Simulation summary

* ordered In0.5Ga0.5S in P3m1, no. 156, free-standing 2D crystal, 1 layer: HSE06@PBE theoretical E_g^dir 2.947 eV
* ordered AlSb0.5As0.5 in P-4m2, no. 115, Hg substitutional on Al, 12.5% Hg: PBE+D3(BJ) theoretical energy of the lowest unoccupied state relative to the highest occupied state 0.000 eV
* ordered Sn0.25Si0.75O2 in Immm, no. 71, neutral Si vacancy (site 1 of 2), 36-atom cell: DFT-PBEsol (remark: doubtful: the moment doesn't fit the electron count, so bands are partly filled on this k-mesh) net spin magnetisation per cell 3.852 μ_B, maximum local spin moment 0.485 μ_B
* WReSe4 in Cm: PET-OMat-S (machine-learned potential) (remark: doubtful: it includes the strain energy of another functional's geometry) E_f -0.32 eV atom⁻¹
* Al3V3N8 in R3, no. 146: DFT-PBEsol (remark: doubtful) E_f -0.83 eV atom⁻¹
* LiAsSe2 in C2/m, no. 12, neutral Li vacancy, 32-atom cell, from the pure elements: PET-OMAD-S (machine-learned potential) defect formation energy 2.67 eV
* MoSiC2(11-20) surface in P3m1, no. 156, 7.7 Å film: DFT (LDA) DOS near E_F (about ±0.2 eV) 0.520 states/eV per atom
* Cs2PtCl3F3 in Fmm2, no. 42, neutral Pt vacancy, 36-atom cell, from the pure elements: r2SCAN+rVV10 (remark: doubtful: it includes the strain energy of another functional's geometry) defect formation energy 5.56 eV